Computed values

ωB97X-D3(BJ) gives gaseous Zn(SiMe3) (name: (trimethylsilyl)zinc) a zero-point vibrational energy of 3.033 eV.
HSE06 (partly with r2SCAN force constants) + T-matrix and Boltzmann transport predicts that B on Sb's site in zinc-blende GaSb (F-43m) (charge -2, no free-carrier scattering, 1e20 defects/cm³) (remark: the same calculation in r2SCAN missed its lab check on dopants that give free carriers; the defect's scattering is probably a little low) has a mode-averaged phonon-defect scattering rate at ν = 0.5 THz of 0.048 ns⁻¹, a mode-averaged phonon-defect scattering rate at ν = 1 THz of 0.89 ns⁻¹, a mode-averaged phonon-defect scattering rate at ν = 1.5 THz of 12 ns⁻¹, a mode-averaged phonon-defect scattering rate at ν = 2 THz of 57 ns⁻¹ and a mode-averaged phonon-defect scattering rate at ν = 3 THz of 150 ns⁻¹.
rev-vdW-DF2 gives SiH2N(CH3)2* on Si-terminated NbSi2(10-12) a shortest adsorbate-to-substrate N–Si bond distance of 1.92 angstrom, a shortest Si(adsorbate)–Si(surface) bond length of 2.64 angstrom, a shortest adsorbate-to-substrate Si–Nb bond distance of 2.65 angstrom, a longest C–N bond in the adsorbed species of 1.49 angstrom, a N–Si bond length in the adsorbate of 1.94 angstrom and a Si–H bond length in the adsorbate of 1.50 angstrom.
r²SCAN gives a complex of S replacing O and C replacing O in monoclinic hafnium oxide (P21/c) (charge +4, at a 3-fold site of O, C1 symmetry, local vibrational mode: the highest of 3, mainly a stretch of O-C) (remark: its lab check passed, but had no case like this) a mode frequency (harmonic) of 1321 cm^-1, a vibrational frequency in the harmonic approximation with the defect's C labelled as ¹³C rather than ¹²C of 1289 cm^-1 and a ¹⁸O-labelled mode wavenumber in the harmonic approximation (label replacing one ¹⁶O at 1.30 Å from the C of the defect) of 1295 cm^-1.
RPBE//rev-vdW-DF2 predicts that I atom transfer from adsorbed AlH2I to the Al-terminated Al3Ti(110) surface, leaving AlH2* (remark: this method puts whole depositions too far uphill) has a reaction energy with each species adsorbed separately of 0.18 eV.
r²SCAN gives S substituting for Si at the (110) twin boundary in MnP-type NiSi (1.47 solute atoms per nm²) a nearest-neighbour S–Ni spacing (minimum) of 2.22 angstrom, a nearest-neighbour S–Si spacing (minimum) of 2.66 angstrom, a Bader charge on the sulfur solute of -0.69 e and a Δδn (normal expansion, relative to clean GB) of 0.02 angstrom.
HSE06 at r2SCAN's lattice gives a complex of N replacing O and C replacing Al in alpha-alumina (charge -2, C1 symmetry) a length of the defect's C-N bond of 1.210 angstrom.
binary-encounter-Bethe (BEB) theory on Hartree-Fock orbitals with an ωB97M-V threshold predicts that gaseous Cu(acac)(N2) (name: (acetylacetonato)(dinitrogen)copper) (remark: not checked against measurements; Hartree-Fock's electronic state may differ from DFT's) has a total electron-impact ionization cross section Q_ion(10 eV) of 0.360 Å², a total electron-impact ionization cross section Q_ion(12 eV) of 0.840 Å², a total electron-impact ionization cross section Q_ion(15 eV) of 1.89 Å², a total electron-impact ionization cross section Q_ion(20 eV) of 4.94 Å², a total electron-impact ionization cross section Q_ion(30 eV) of 10.5 Å² and a total electron-impact ionization cross section Q_ion(50 eV) of 16.2 Å².
rev-vdW-DF2//r2SCAN+rVV10 predicts that the reaction [C4H9S]* + Ru(tmm)(CO)3 → [C4H9S]Ru(tmm)(CO)2* + CO (Ru(tmm)(CO)3 = tricarbonyl(trimethylenemethane)ruthenium) at a full inhibitor layer of butanethiol (bound by BuSH → C4H9S* + ½ H2; 5.9 per nm²), less one molecule per cell, on pristine Mo(110) (1.54 nm² cell) (remark: not checked against measurements; the separated products may be too high) has a reaction energy including product desorption, relative to the separated reactants of 1.12 eV.
r²SCAN predicts that slip by 1/3[-12-10] on (10-10) in ZnO (P63mc) (between atomic planes 1.87 Å apart) has a magnitude of the slip vector of 3.236 angstrom.
HSE06 on r2SCAN+rVV10 geometries gives silicon-doped ZrO2 in the polar Pca2_1 phase, Si on 6.25% of cation sites ((111) film at 0% biaxial strain, one quasi-random Zr30Si2O64 cell, uniform polarization reversal with the polar and spacer layers swapping roles) (remark: not checked against measurements) an activation barrier for ferroelectric switching of 15.2 meV per formula unit.
PBE0-D3(BJ) gives gaseous AlMe2(SiH3) an interatomic distance between the central aluminum atom and the carbon atom of the ligand of 1.956 angstrom, an interatomic distance between the central aluminum atom and the silicon atom of the ligand of 2.464 angstrom, an IAO net atomic charge on the central aluminum atom of 0.93 e and a QTAIM atomic charge q(Al) at the central atom of 2.19 e.
LAK on r2SCAN geometries gives an O atom (bonded to 2 In and 1 Zn; 2.68 Å from the defect) at interstitial H (charge +1; as a hydroxyl; nearest metals Zn at 2.4 Å, Zn at 2.5 Å, Zn at 2.6 Å, In at 2.7 Å and Zn at 2.8 Å) in amorphous oxide of In and Zn in the atomic ratio 1:3 (remark: such values missed their lab check; a learned potential made the glass; includes a lasting rearrangement of the glass) an oxygen-17 quadrupolar coupling C_Q of -3.63 MHz.
r2SCAN + SOC predicts that tetragonal TlCu2S2 (thallium copper sulfide) (I4/mmm) (r2SCAN structure) has a ⟨vF⟩ of 3.57 ×10⁵ m/s.
transition-state theory on PBE0-D3(BJ) gives the gas-phase reaction GeH3(CF3) → GeH2 + CHF3 (remark: not checked against measurements) a log10 of the high-pressure-limit unimolecular rate constant k∞ in s⁻¹ at 200 °C of -13.4, a log10 of the high-pressure-limit unimolecular rate constant k∞ in s⁻¹ at 300 °C of -8.7 and a log10 of the high-pressure-limit unimolecular rate constant k∞ in s⁻¹ at 400 °C of -5.3.
LC-ωPBE-D3(BJ)/SMD//B3LYP-D4 predicts that the aqueous cleavage of the Hf-O bond of Hf(OH)3-OHf(OH)3 (a cluster model of HfO2) by OH⁻ (3 further explicit waters, etchant at 1 mol/L, hydrolysis) (remark: this method missed its lab check; the metal has fewer neighbors than in many solids, so may react far more easily than its film; the metal may hold too few waters; ωB97M-V's barriers on metals are below measured ones; forms with a further bridge, which can be much lower, were left out) has a maximum Gibbs energy rise from the reactants or any minimum to a later transition state at 25 °C of 56.0 kJ mol⁻¹ and a log10 k (Eyring, per bond, k in s⁻¹, 25 °C, 1 M etchant) of 3.0.